Compound  Space group  Theory  Result
cobaltite (cobalt arsenic sulfide)  -  the Bethe-Salpeter equation for an X-ray absorption spectrum (on r²SCAN's bands)  Bethe–Salpeter S 1s photoabsorption cross section at the lowest-energy peak 0.31 Mb
Sc$_{2}$GeTe  No. 166  r²SCAN+rVV10  magnetic moment 0.0 μB/atom
Ca$_{2}$Na$_{2}$Si$_{5}$O$_{13}$  No. 2  DFT-r2SCAN  a-axis lattice thermal conductivity at 300 K (r2SCAN, phonon BTE) 2.03 W/m·K; BTE-calculated b-direction phonon thermal conductivity κ$_{ph}$ at 300 K in r2SCAN 1.35 W/m·K; r2SCAN BTE lattice thermal conductivity along c at 300 K 1.96 W/m·K; phonon mean free path at which the normalized cumulative κ$_{L}$ reaches 0.5 (BTE with r2SCAN, T = 300 K) 4.2 nm; average lattice thermal conductivity κ$_{L}$ at 300 K without isotope scattering (Boltzmann transport equation, r2SCAN) 1.77 W/m·K; 4ph scattering rate Γ$_{4ph}$ normalised by the total rate for heat-carrying modes at 300 K (BTE with r2SCAN force constants) 16.0 %
ZnLiRbTe$_{2}$  No. 119  r²SCAN+rVV10  average volume per atom 29 A^3/atom